## amorphous Ti55B26Cu12Mg7
DFT-r2SCAN results
remark: a learned potential made the glass
mass per unit volume: 4.669 g/cm³
mean coordination number (MCN): 11.7
average nearest-neighbor bond length: 2.672 Å
formation energy: -0.191 eV per atom